Calculations on an Al vacancy paired with Mg substituting for Al ($\mathrm{V_{Al}}$–$\mathrm{Mg_{Al}}$) in θ-aluminum(III) oxide (charge -1, spin 3/2, on the Al site with 4 O at a mean 1.77 Å and the Al site with 6 O at a mean 1.93 Å, about Cs symmetry, nucleus: Al with 6 O at 1.80 to 1.99 Å, part of the defect, 6.25 Å from the atom with the most spin) with HSE06 hybrid DFT (remark: the ground state is unsure; the isotropic part lacks core polarization) yield an a$_{iso}$(²⁷Al) of -4.82 MHz and a ²⁷Al anisotropic hyperfine constant b (A∥ = a + 2b) of 0.26 MHz.
Calculations on Ca on Al's site next to Mg on Al's site in wurtzite AlN (P63mc) (charge +1, spin 3/2, about Cs symmetry, nucleus: Al with 4 N at 1.85 to 1.95 Å, 4.08 Å from the atom with the most spin, mean of 2 alike) with HSE06 hybrid DFT (remark: a state with opposed spins is lower; the ground state is unsure; the isotropic part lacks core polarization) yield an a$_{iso}$(²⁷Al) of -7.20 MHz and a ²⁷Al anisotropic hyperfine constant b (A∥ = a + 2b) of 0.31 MHz.